r2SCAN run on Si4W3Zr2 (space group No. 62) finished: plasma frequency = 2.64 eV, rms Fermi velocity = 2.99 ×10⁵ m/s, resistivity times mean free path = 22.8 ×10⁻¹⁶ Ω m², lowest plasma frequency = 1.91 eV, highest plasma frequency = 3.24 eV, resistivity times mean free path along best axis = 14.9 ×10⁻¹⁶ Ω m²
r²SCAN+U run on CeLiO2 (space group No. 14) finished: electron density of states mass = 2.5 m_e, effective density of conduction states at 300 K = 9.8e+19 per cm³, distance to the next conduction band of its spin = 0.00 eV, distance to the conduction bottom of the other spin = 0.30 eV, hole mass = 42 m_e, hole density of states mass = 25 m_e
r²SCAN shifted to the HSE06 gap run on Ca2AlNbO6 (space group C2/m) finished: refractive index at long wavelengths = 2.04, electronic permittivity = 4.14, refractive index at 589 nm = 2.08, birefringence at long wavelengths = 0.019, birefringence at 589 nm = 0.019, Abbe number = 30
r2SCAN run on AgAl2Li2 (space group No. 166) finished: unscreened plasma energy of free electrons = 6.42 eV, least unscreened plasma energy over polarisations = 5.73 eV, lowest plasmon = 13.92 eV, sunlight absorbed by an opaque piece = 40 %, daylight through a 10 nm film = 18 %, width of hyperbolic range = 0.00 eV
r²SCAN+rVV10 run on C12H2AgBr2N4 (space group P-1) finished: bulk modulus = 20 GPa
r²SCAN shifted to the HSE06 gap run on F6K2NaNp (space group No. 14) finished: refractive index at 589 nm (at 7° from a) = 1.47, refractive index at 589 nm (nearly perpendicular to the ab plane) = 1.48, refractive index at 589 nm (along b) = 1.49
r2SCAN run on LaCuGa (space group P63/mmc) finished: absorption of a small sphere in water (400 to 700 nm) = 25 μm²/μm³, absorption of a small sphere in water (700 to 1350 nm) = 6.2 μm²/μm³
r2SCAN run on La2SnZn5 (space group No. 63) finished: elastic constant (C44) = 33.5 GPa, elastic constant (C55) = 53.9 GPa, elastic constant (C66) = 35.6 GPa